| Compound | Case | Theory | Remark | Result |
|---|---|---|---|---|
| isolated neutral F–Co diatomic system | different orbitals for different spins, lowest state found | scalar-relativistic r2SCAN | - | net number of unpaired electrons at 1.5 Å 2 |
| isolated neutral V–Tc diatomic system | different orbitals for different spins, lowest state found | scalar-relativistic LDA | unlike r2SCAN's | net number of unpaired electrons at 0.45 Å 2; net number of unpaired electrons at 0.5 Å 2 |
| isolated neutral Ge–Re diatomic system | different orbitals for different spins, lowest state found | scalar-relativistic Hartree-Fock | unlike r2SCAN's | net number of unpaired electrons at 1.5 Å 5 |
| an isolated pair of neutral K and Bi atoms | lowest electronic state found, spin-unrestricted | scalar-relativistic CCSD(T) | unlike r2SCAN's | net number of unpaired electrons at 0.9 Å 0.00 |
| isolated neutral H–Rb diatomic system | different orbitals for different spins, lowest state found | scalar-relativistic r2SCAN | - | net number of unpaired electrons at 0.6 Å 0.00; net number of unpaired electrons at 0.7 Å 2; net number of unpaired electrons at 0.8 Å 2; net number of unpaired electrons at 0.9 Å 2; net number of unpaired electrons at 1.1 Å 0.00; net number of unpaired electrons at 1.2 Å 0.00 |
| isolated neutral Ca–Pd diatomic system | different orbitals for different spins, lowest state found | scalar-relativistic LDA | unlike r2SCAN's | net number of unpaired electrons at 0.4 Å 2; net number of unpaired electrons at 0.45 Å 2 |
| an isolated pair of neutral Ag and Cd atoms | lowest electronic state found, spin-unrestricted | scalar-relativistic ωB97M-V | unlike r2SCAN's | net number of unpaired electrons at 0.45 Å 1 |
| isolated neutral Br–Lu diatomic system | different orbitals for different spins, lowest state found | scalar-relativistic r2SCAN | - | net number of unpaired electrons at 1.8 Å 0.00; net number of unpaired electrons at 2 Å 0.00; net number of unpaired electrons at 2.2 Å 0.00 |
| isolated neutral Rb–I diatomic system | different orbitals for different spins, lowest state found | scalar-relativistic MP2 | unlike r2SCAN's | net number of unpaired electrons at 1.4 Å 0.00 |
| isolated neutral S–Cr diatomic system | different orbitals for different spins, lowest state found | scalar-relativistic MP2 | unlike r2SCAN's | net number of unpaired electrons at 1.4 Å 2; net number of unpaired electrons at 1.5 Å 2 |
| an isolated pair of neutral Na and Cr atoms | lowest electronic state found, spin-unrestricted | scalar-relativistic CCSD(T) | unlike r2SCAN's | net number of unpaired electrons at 0.5 Å 1; net number of unpaired electrons at 0.6 Å 1; net number of unpaired electrons at 0.7 Å 1 |
| isolated neutral Se–Cd diatomic system | different orbitals for different spins, lowest state found | scalar-relativistic PBE0 | unlike r2SCAN's | net number of unpaired electrons at 0.4 Å 2 |
| isolated neutral Os–Bi diatomic system | different orbitals for different spins, lowest state found | scalar-relativistic PBE0 | unlike r2SCAN's | net number of unpaired electrons at 0.45 Å 3 |
| isolated neutral Li–Mn diatomic system | different orbitals for different spins, lowest state found | scalar-relativistic PBE0 | unlike r2SCAN's | net number of unpaired electrons at 2.4 Å 6 |
| isolated neutral Ge–Au diatomic system | different orbitals for different spins, lowest state found | scalar-relativistic r2SCAN | - | net number of unpaired electrons at 0.9 Å 1; net number of unpaired electrons at 1 Å 3; net number of unpaired electrons at 1.1 Å 3; net number of unpaired electrons at 1.2 Å 1; net number of unpaired electrons at 1.3 Å 1; net number of unpaired electrons at 1.4 Å 1 |
| isolated neutral B–La diatomic system | different orbitals for different spins, lowest state found | scalar-relativistic ωB97M-V | unlike r2SCAN's | net number of unpaired electrons at 0.15 Å 0.00; net number of unpaired electrons at 2 Å 0.00 |
| an isolated pair of neutral V and Bi atoms | lowest electronic state found, spin-unrestricted | scalar-relativistic CCSD(T) | unlike r2SCAN's | net number of unpaired electrons at 1.2 Å 2 |
| isolated neutral Fe–Ni diatomic system | different orbitals for different spins, lowest state found | scalar-relativistic PBE0 | unlike r2SCAN's | net number of unpaired electrons at 2 Å 6 |
| isolated neutral Sb–Au diatomic system | different orbitals for different spins, lowest state found | scalar-relativistic PBE0 | unlike r2SCAN's | net number of unpaired electrons at 0.4 Å 0.00 |
| isolated neutral Hg–Pb diatomic system | different orbitals for different spins, lowest state found | scalar-relativistic LDA | unlike r2SCAN's | net number of unpaired electrons at 0.6 Å 4 |
| isolated neutral P–Kr diatomic system | different orbitals for different spins, lowest state found | scalar-relativistic MP2 | unlike r2SCAN's | net number of unpaired electrons at 0.9 Å 1 |
| isolated neutral Tc–Cd diatomic system | different orbitals for different spins, lowest state found | scalar-relativistic r2SCAN | - | net number of unpaired electrons at 2.4 Å 5; net number of unpaired electrons at 2.6 Å 5 |
| an isolated pair of neutral Ba and Os atoms | lowest electronic state found, spin-unrestricted | scalar-relativistic r2SCAN | - | net number of unpaired electrons at 0.4 Å 2; net number of unpaired electrons at 0.45 Å 2; net number of unpaired electrons at 0.5 Å 2; net number of unpaired electrons at 0.6 Å 2; net number of unpaired electrons at 0.7 Å 2; net number of unpaired electrons at 0.9 Å 2 |
| isolated neutral Br–Pd diatomic system | different orbitals for different spins, lowest state found | scalar-relativistic ωB97M-V | unlike r2SCAN's | net number of unpaired electrons at 0.35 Å 3 |